Calculated properties

Formula; Space group; Case; Theory; Remark; Static εr; lab value
MgCu2SiSe4; Pmn21; -; PBEsol; doubtful; 10.3; -
SrZrSeO6; P312; -; r2SCAN; -; 13.2; -
Ba2MgTe2F2; P-4m2; -; PBEsol; -; 11.2; -
wurtzite cadmium sulphide; P6_3mc; -2% uniaxial deformation along [0001]; r2SCAN+D3(BJ)-ATM; -; 8.7; unstrained CdS (hexagonal, P63mc): static permittivity = 8.9 (single crystal)